DFT results

Within HSE06 hybrid DFT, the point defect v_Mg^{×} in MgRh2Al (Fm-3m, #225) (32-atom cell, from the pure elements) (remark: doubtful: it includes the strain energy of another functional's geometry) is found to have a formation energy of 3.38 eV.